Computed values

beta-silicon nitride, V_Si–P_Si / hybrid DFT (HSE06) (remark: P_Si–v_Si can rearrange into a lower defect; v_Si(-4) may not be converged; v_Si can rearrange into a lower defect) / pair binding energy (isolated defects minus complex) for P_Si^+ + V_Si^4- -> (P_Si-V_Si)^3- 2.90 eV
RbNiBr3 (rubidium nickel tribromide) [P63/mmc], (21-30) surface plane, terminated by half a plane of Ni over 2 Br, from the bulk band edges / r2SCAN+U+rVV10 / ionization potential (IP) 6.5 eV